With LAK on r2SCAN geometries, we obtain for an O atom (bonded to 2 In and 1 Zn; 2.77 Å from the defect) at two interstitial H from a split H2 (charge 0; as one H on metal and a hydroxyl; the metals nearest to either H are Zn at 1.6 Å, Zn at 1.7 Å, In at 2.6 Å, Zn at 2.6 Å and In at 2.6 Å) in non-crystalline In-Zn oxide of metal composition In:Zn = 2:1 (remark: such values missed their lab check; a learned potential made the glass) a ¹⁷O quadrupolar coupling constant C_Q of 3.90 MHz.
Calculations on the vacancy-Na pair (V_O–Na_Zn) in wurtzite ZnO (net spin 1 μB at charge 0 and 0 μB at charge -1) with r2SCAN + one-dimensional multiphonon theory with HSE06 coupling (remark: one charge is never the lowest (negative U); such values missed their lab check badly, and real capture can be far faster) yield a direct multiphonon electron capture cross-section at 300 K, charge state 0 of 9.8e-16 cm².
Calculations on an O atom (bonded to 3 In; 3.22 Å from the defect) at interstitial H (charge -1; as a hydroxyl; nearest metals In at 2.6 Å, In at 2.7 Å, In at 2.7 Å, In at 2.8 Å and In at 2.9 Å) in amorphous-phase In2O3 with HSE06 on r2SCAN geometries (remark: such values missed their lab check; a learned potential made the glass; it may ionize in a larger cell; metals trap two of the electrons, and in HSE06 such forms are almost never as stable as charge +1; includes a lasting rearrangement of the glass) yield a ¹⁷O quadrupolar coupling constant C_Q of 3.61 MHz.
With r²SCAN, we obtain for F on O's site next to Ga on Ge's site in rutile GeO2 (P42/mnm) (charge 0) an average Bader charge of 2 O atoms 3.5 Å from the defect center of -1.28 e, an atoms-in-molecules (AIM) charge of one oxygen atom 3.6 Å from the defect's center of -1.28 e, an atoms-in-molecules (AIM) charge of one germanium atom 3.6 Å from the defect's center of 2.59 e and an atoms-in-molecules (AIM) charge of one oxygen atom 4.6 Å from the defect's center of -1.30 e.
Calculations on an In atom (bonded to 6 O; 3.61 Å from the defect) at an O vacancy (charge +2; the missing O was bonded to 1 In and 3 Zn; nearest metals Zn at 1.6 Å, Zn at 2.2 Å, Zn at 2.2 Å, In at 3.2 Å and In at 3.3 Å) in non-crystalline In-Zn oxide of metal composition In:Zn = 1:2 with r²SCAN (remark: not checked against measurements; a learned potential made the glass; includes a lasting rearrangement of the glass; without the cell's charged background, about 0.2 eV higher per unit of positive charge; with the core hole its sign may differ) yield an In 1s XPS binding energy shift (initial-state approximation) referenced to the mean of all In sites in the defect-free film of -0.26 eV and an In 1s binding energy shift without final-state effects, relative to the same atom in the absence of the defect of -0.06 eV.
With PBE0-D3(BJ)//ωB97X-D3(BJ), we obtain for the product complex of the gas-phase ligand exchange Mo(CH2CHCH2)Cp(CO)2 + TiCl4 → MoCpCl(CO)2 + Ti(CH2CHCH2)Cl3 (singlet) (remark: not checked against measurements) a H(298 K) − ΣH(free reactants, 298 K) of 43.3 kJ mol⁻¹.
With optB88-vdW//rev-vdW-DF2, we obtain for the reaction Co(CO)3(NO)(g) + 2 SiH2Cl2(g) → CoSi2(s) + 3 CO(g) + NO(g) + 4 HCl(g) (remark: this method missed its lab check, putting depositions too far uphill) an electronic energy change of the reaction, ΔE of 5.58 eV, a Gibbs reaction energy at 200 °C, all gases at 1 bar each of 2.24 eV, a Gibbs reaction energy at 300 °C, all gases at 1 bar each of 1.60 eV and a Gibbs reaction energy at 400 °C, all gases at 1 bar each of 0.97 eV.
With r2SCAN ΔSCF on r2SCAN+rVV10 geometries, we obtain for a C atom (bonded to 3 H and C) of intact adsorbed HNEtMe on bare Ru(0001) (coverage 0.99 per nm²) (remark: its lab check passed, but had no case like this) a binding energy of the C 1s photoemission line (zero at the Fermi level, calibrated using one measured line) of 284.69 eV.
Calculations on Y on Hf's site next to interstitial Li in monoclinic HfO2 (P21/c) (charge +1, spin 1/2, about C1 symmetry, nucleus: O with 2 Hf at 2.10 to 2.23 Å and 1 Y at 2.28 Å, with the most spin) with HSE (remark: a lower, rearranged state exists) yield a ¹⁷O HFC principal value Aii (lowest in magnitude) of 75.7 MHz, a principal component of A(¹⁷O) with the second-largest magnitude of 76.8 MHz, an oxygen-17 hyperfine interaction tensor eigenvalue farthest from zero of -284 MHz and a core-polarization contribution to the ¹⁷O isotropic hyperfine coupling constant of 102 MHz.
With r²SCAN, we obtain for diffusion of interstitial C in Ti5Si3 (P63/mcm) (at the highest saddle for diffusion in three dimensions, C next to 2 Si and 3 Ti) (remark: rough, from a coarse k-mesh) a defect relaxation volume of 5.3 Å^3.
With TASK, we obtain for an O vacancy with 2 N in place of 2 O beside it near the interface of orthorhombic Hf0.5Zr0.5O2(100) on amorphous Al2O3 (0.0 Å into the amorphous Al2O3 from interface 1) (remark: one site in one model; involves a charge at which two N have bonded as N2 or its anion; the defect moves or rebonds away from this site; a nearby site is lower; a lower state of another sort isn't counted; includes a wider rearrangement of the stack; its depth differs with its charge; the same calculation in HSE06 missed its lab check) an ε(+6/+4) above the valence band of orthorhombic-phase Hf0.5Zr0.5O2 of 1.82 eV.
With r2SCAN+rVV10, we obtain for the band of the rock of NH2 bonded to Hf (the lower in wavenumber of 2 such; 2 modes per cell) at the reacting site before the step N-H* + N-Hf(NH2)3* → (N)2Hf(NH2)2* + NH3 (earlier: HfCl4 binds at N-H and loses Cl as HCl, then NH3 replaces the grafted group's Cl with NH2, releasing HCl (three times)) on AlN(10-10) slab with a single H adsorbed on every top-layer N and a single NH2 on every top-layer Al (0.9 nm² cell) (remark: less sure, as it couples to atoms that were held) a harmonic vibrational frequency of the band's lowest mode of 494 cm^-1, a highest harmonic frequency in the band of 507 cm^-1, a harmonic wavenumber ν̃ probed by a surface-normal electric field of 507 cm^-1 and a harmonic vibrational wavenumber for polarisation in the surface plane of 502 cm^-1.
Calculations on Na at an interstitial site (Na_i) in beta-Si3N4 (charge +1, no free-carrier scattering, 1e20 defects/cm³, averaged over directions) with r2SCAN + T-matrix and Boltzmann transport (remark: this method missed its lab check on dopants that give free carriers; the defect's scattering is probably a little low; this method makes the pure crystal's conductivity far too high; rough, as an atom is too loosely held to be harmonic) yield a 1/κ_defective − 1/κ_pristine at 300 K of 1.8 m K/kW.
Calculations on an O atom (bonded to 1 In and 2 Ga at 1.80 to 2.18 Å) in amorphous In-Ga oxide (In:Ga = 1:5) (defect-free, quenched sample 3) with HSE06 on r2SCAN geometries (remark: such values missed their lab check; a learned potential made the glass) yield a ¹⁷O quadrupolar coupling constant C_Q of 4.64 MHz.
With optB88-vdW//rev-vdW-DF2, we obtain for CH3C(CH3)CH3 adsorbed on RuAl(110) exposing both Al and Ru atoms (remark: the same calculation in rev-vdW-DF2 missed its lab check; some starts fell apart, so it may be short-lived) a formation energy (reference species: CH4(g), H2(g)) of 2.25 eV.
With r²SCAN, we obtain for a Zn atom (bonded to 3 O and 1 H; to 4 O without the defect; 1.68 Å from the defect) at an O vacancy with one H 2.1 Å away (charge -1; as H on metal; the missing O was bonded to 1 Ga and 2 Zn; the metals nearest to the vacant site are Ga at 1.4 Å, Zn at 1.7 Å, Zn at 1.7 Å, Zn at 2.9 Å and Ga at 3.2 Å) in non-crystalline Ga-Zn oxide of metal composition Ga:Zn = 1:5 (remark: such values missed their lab check; a learned potential made the glass; metals trap two of the electrons, and in HSE06 such forms are almost never as stable as charge +1; the sign means little, as η is near 1) a C_Q (e²qQ/h) of ⁶⁷Zn of -20.8 MHz and a η (EFG) of 0.98.
With DD-PBE0 on HSE06 geometries, we obtain for interstitial Ag in alpha-Al2O3 (R-3c) (charge 0, spin 1/2, about C3 symmetry, nucleus: Ag with 2 Al at 2.17 to 2.41 Å and 6 O at 2.22 to 2.27 Å, part of the defect, 2.17 Å from the atom with the most spin) (remark: this charge is never the stable one) a Voronoi atomic spin population ρ of 0.185 electrons.
Calculations on a Ru atom (in C5H5Ru; bonded to 5 C, and to 4 Ta of the surface) of the adsorbed product of the step RuCp2 → Ru(C5H5)* + C5H5* on clean Ta(110) (coverage 0.81 per nm²) with PBEsol ΔSCF on r2SCAN+rVV10 geometries (remark: its lab check passed, but had no case like this; its calibration, in a metal, may not carry over; the product may have lower forms; less sure for a transition metal in a compound) yield a binding energy of the Ru 3d5/2 photoemission line (zero at the Fermi level, calibrated using one measured line) of 279.48 eV.
Calculations on the band of the bend of CH bonded to two C (the 5th highest in wavenumber of 8 such; 2 modes per cell) at the reacting site after the step aniline → NHPh* + H* (aniline dissociates at a bond to H) on bare Cu(111) (0.9 nm² cell) with GGA-PBEsol (remark: not checked against measurements; the product may have lower forms) yield an IIR per cell (E ⊥ surface) of 0.1 km/mol.
Calculations on HCHO adsorbed on the Rh(111) surface precovered with 3.0 × 10^14 PF3/cm² (1.01 nm² cell) with rev-vdW-DF2 yield a q_Bader(ads) of -0.41 e, a work-function difference between the surface with and without the adsorbate of -0.15 eV and a highest unscaled harmonic adsorbate frequency ω_max of 2978 cm^-1.
With GGA-PBEsol, we obtain for rutile TiO2 with 1 Ti replaced by Nd and 1 by Ta in a supercell of 16 formula units (lowest arrangement found, stress-free, space group Cm, the ideal rutile cell's axes a ≤ b, single domain at 0 K and fixed strain) (remark: the same calculation in r2SCAN+rVV10 missed its lab check; the rutile cell is partly reconstructed; the rutile cell can't hold a distortion that may lower it; the cell is polar, so this may be a frozen ferroelectric's response; undoped rutile TiO2 comes out much too soft) an orientationally averaged static dielectric constant of 192, an a-axis static dielectric constant of 198, a static κ along the b axis of 198 and a c-axis static dielectric constant of 179.
Calculations on vacancy-mediated W diffusion in TiSi2 (Cmcm) (on Ti's site, paired with a vacancy of Ti, axes a < c < b) with PBEsol on r2SCAN geometries (remark: the same calculation in r2SCAN missed its lab check; an upper bound) yield a diffusion activation energy at constant vacancy concentration of 5.36 eV.
With HSE, we obtain for the Ta-P pair (Ta_W–P_Se) in 2H-WSe2 (2H polytype, at the measured lattice, charge 0, Cs symmetry, local vibrational mode: the 3rd highest of 3, mainly a stretch of Ta-P) a harmonic wavenumber ν̃ of 348 cm^-1.
With r2SCAN on HSE06 geometries, we obtain for the Ga-F pair (Ga_Hf–F_O) in ordered Hf0.5Zr0.5O2 (Pc) (polar orthorhombic phase, Hf and Zr in alternate (001) planes, charge +1, spin 1/2, on the O site with 2 Hf and 1 Zr at a mean 2.11 Å, about C1 symmetry, nucleus: F with 1 Hf at 2.08 Å and 1 Zr at 2.21 Å, part of the defect, 2.66 Å from the atom with the most spin) (remark: a lower, rearranged state exists) a Voronoi atomic spin population ρ of 0.004 electrons.